1. TlAgCs2Cl4F2 (I4/mmm): GAM (remark: doubtful) directionally averaged hole effective mass (harmonic mean) 0.811 m₀
2. ZnSrBa2S4 (P2/m): PBEsol (remark: doubtful) directionally averaged hole effective mass (harmonic mean) 0.510 m₀
3. Po3TeCl4 (Cm): optPBE-vdW directionally averaged hole effective mass (harmonic mean) 1.283 m₀, Voigt–Reuss–Hill shear modulus 8.64 GPa, Young's modulus (Voigt–Reuss–Hill average) 21.72 GPa, maximum zone-centre vibrational frequency of the computational cell 252.1 cm⁻¹, PoCl–TeCl mixing energy (C2/m endmembers as reference) -3.655 meV atom⁻¹, Voigt-Reuss-Hill Poisson ratio ν_VRH 0.257
4. Ag2BeIBr3 (Cm): r2SCAN (remark: doubtful) directionally averaged hole effective mass (harmonic mean) 1.319 m₀
5. AgRbTe (P63/mmc): PBEsol directionally averaged hole effective mass (harmonic mean) 0.111 m₀, Voigt–Reuss–Hill shear modulus 15.67 GPa, Young's modulus (Voigt–Reuss–Hill average) 39.37 GPa, C11 73.33 GPa, C12 32.79 GPa
6. SnKP (R3m): r2SCAN directionally averaged hole effective mass (harmonic mean) 0.460 m₀
7. Ba2YTaO6 (C2/m): vdW-DF-cx (remark: doubtful) directionally averaged hole effective mass (harmonic mean) 1.814 m₀
8. Mg4ZnO5 (R-3m): MS0 directionally averaged hole effective mass (harmonic mean) 1.248 m₀
9. SnZn2SiP4 (I-4): r2SCAN directionally averaged hole effective mass (harmonic mean) 0.256 m₀
10. Ca2Cs2Br5Cl (Amm2): PBEsol (remark: doubtful) directionally averaged hole effective mass (harmonic mean) 1.292 m₀
11. CaBa2H6 (Fm-3m): r2SCAN directionally averaged hole effective mass (harmonic mean) 2.427 m₀
12. MgCd2HgS4 (Pm): PBEsol directionally averaged hole effective mass (harmonic mean) 0.355 m₀, Voigt–Reuss–Hill shear modulus 16.86 GPa, Young's modulus (Voigt–Reuss–Hill average) 46.22 GPa, Voigt-Reuss-Hill Poisson ratio ν_VRH 0.371, longitudinal sound velocity vl (polycrystalline) 4.080 km/s